First-principles data

PBE predicts that Na2AuAs (space group Cmcm) has a net magnetic moment μ of 0.00 μB/atom.
r²SCAN gives rhombohedral Li8Ga3 (space group R-3m) a net magnetic moment μ of 0.00 μB/atom.
r²SCAN+rVV10 gives monoclinic RbSbO2 (space group C2/c) a net magnetic moment μ of 0.00 μB/atom.
HSEsol predicts that trigonal TmAgTe2 (space group P-3m1) (remark: 4f moments left out) has a net magnetic moment μ of 0.00 μB/atom.
optB86b-vdW predicts that LaSiBr (space group P-3m1) has a net magnetic moment μ of 0.00 μB/atom.
r²SCAN predicts that TiNiBe (space group Pnma) has a net magnetic moment μ of 0.00 μB/atom.
HSE06 predicts that LiBa4Bi3O12 (space group Im-3m) has a net magnetic moment μ of 0.00 μB/atom.
r²SCAN predicts that tetragonal Mn2Nb(CN)8 (space group P422) has a net magnetic moment μ of 0.47 μB/atom.
r²SCAN+U gives NaMnAsPO7 (space group P1) a net magnetic moment μ of 0.00 μB/atom.
PBE predicts that tetragonal Li2BeCl4 (space group I-4) has a net magnetic moment μ of 0.00 μB/atom.
PBE predicts that orthorhombic K2Tl2Bi (space group Cmce) has a net magnetic moment μ of 0.00 μB/atom.
HSE06 predicts that triclinic Sm4Fe3GeO12 (space group P1) (remark: 4f moments left out) has a net magnetic moment μ of 0.00 μB/atom.
r²SCAN predicts that tetragonal lanthanum niobate has a net magnetic moment μ of 0.00 μB/atom.
r²SCAN+rVV10 predicts that monoclinic HgCdAsI2 (space group P21/c) has a net magnetic moment μ of 0.00 μB/atom.
PBE predicts that orthorhombic Ag2MnTeO6 (space group Imm2) has a net magnetic moment μ of 0.00 μB/atom.
r²SCANh gives tetragonal Sr2LuTaO6 (space group I4/m) a net magnetic moment μ of 0.00 μB/atom.
PBE predicts that orthorhombic ReCoP (space group Pnma) has a net magnetic moment μ of 0.00 μB/atom.
r²SCAN predicts that Ca2Au3Ga3Ge2 (space group P-4m2) has a net magnetic moment μ of 0.00 μB/atom.
r²SCAN predicts that Cs2Ag3ZrF12 (space group R-3m) has a net magnetic moment μ of 0.17 μB/atom.
r²SCAN+rVV10 predicts that hexagonal LaPt2Ge (space group P63/mmc) has a net magnetic moment μ of 0.00 μB/atom.
r²SCAN predicts that orthorhombic Lu5Pt2In4 (space group Pbam) has a net magnetic moment μ of 0.00 μB/atom.
PBE0 gives orthorhombic BaPb2F6 (space group Pnma) a net magnetic moment μ of 0.00 μB/atom.
r²SCAN predicts that hexagonal Sm2Bi (space group P-62m) (remark: 4f moments left out) has a net magnetic moment μ of 0.41 μB/atom.
r²SCAN+U predicts that Ca2FeAlO5 (space group Ima2) has a net magnetic moment μ of 0.00 μB/atom.
r²SCAN gives orthorhombic Rb2Pt3S4 (space group Fddd) a net magnetic moment μ of 0.00 μB/atom.
PBE predicts that monoclinic NiCr2Te4 (space group C2/m) has a net magnetic moment μ of 0.00 μB/atom.
PBE predicts that monoclinic Ga3S3Br2Cl (space group P21) has a net magnetic moment μ of 0.00 μB/atom.
r²SCAN+U gives monoclinic Na2Mn4Cl11 (space group C2/m) (remark: the magnetic order is undecided) a net magnetic moment μ of 1.12 μB/atom.
HSE06 predicts that Ba2FeWO6 (space group Fm-3m) has a net magnetic moment μ of 0.00 μB/atom.
PBE gives orthorhombic CsAgNd2Te4 (space group Cmcm) (remark: 4f moments left out) a net magnetic moment μ of 0.00 μB/atom.
r²SCAN+rVV10 gives Tl2PdI4Br2 (space group P21/c) a net magnetic moment μ of 0.00 μB/atom.
r²SCAN predicts that BaAlSnBi (space group I4/mmm) has a net magnetic moment μ of 0.00 μB/atom.